Simulation summary

[r2SCAN molecular dynamics] bare Pt(111), one impact of a neutral 6.8 eV Xe atom, incident at 30° from the normal, on a line that passes 1.18 Å from Pt at the top and 1.58 Å from Pt at the top, slab at 0 K (remark: one trajectory, not a mean): deepest penetration of the xenon projectile beneath the uppermost slab atom (negative if it stays above that atom) = -1.77 Å, projectile–Pt distance of closest approach = 2.13 Å, max. recoil energy (target Pt atoms) = 2.16 eV
[HSE06] α-quartz silicon dioxide, Al incorporated on the Si sublattice complexed with Ge incorporated on the Si sublattice, charge 0, spin 1/2, about C1 symmetry, nucleus: Ge with 4 O at 1.71 to 1.80 Å, part of the defect, 1.8 Å from the atom with the most spin (remark: HSE06, which gave the structure, may spread the hole too far; the isotropic part lacks core polarization): isotropic component of the germanium-73 hyperfine tensor = 15.7 MHz, anisotropic ⁷³Ge hyperfine coupling constant b (A∥ = a + 2b) = 0.32 MHz
[PBEsol] cubic rocksalt (B1) GaN with zinc and zirconium substituting 8.33% and 8.33% of the cations, respectively, 0 GPa, Ga₄₀Zn₄Zr₄N₄₈ quasirandom supercell, single configuration (remark: the same calculation in r2SCAN+rVV10 missed its lab check): energy difference from the wurtzite phase, E − E_wurtzite = 660.9 meV per formula unit
[HSE06] monoclinic hafnium dioxide (space group P2₁/c), Mn incorporated on the Hf sublattice, charge -1, spin 2, about C1 symmetry, nucleus: O with 3 Hf at 2.08 to 2.18 Å and 1 Mn at 2.26 Å, 2.26 Å from the atom with the most spin: ¹⁷O hyperfine coupling (A_xx + A_yy + A_zz)/3 = -10.8 MHz, ¹⁷O dipolar hyperfine coupling T (A∥ = a_iso + 2T) = -1.86 MHz, C_Q(¹⁷O) = -0.80 MHz, EFG asymmetry parameter η = 0.24, Voronoi spin population of the atom = 0.047 electrons, PAW-sphere s spin population of the atom = 0.005 electrons